When LuIr3Si7 (R-3c) is calculated with DFT (r2SCAN), the compression modulus is 193 GPa. When LiMg6Ga2AlTe9 (No. 8) is calculated with r2SCAN+rVV10, the compression modulus is 36 GPa. When Sr7LaBi6Br2 (No. 8) is calculated with r2SCAN+rVV10, the compression modulus is 33 GPa. When HgCdAs2P2 (C2221) is calculated with r2SCAN+rVV10, the compression modulus is 45 GPa.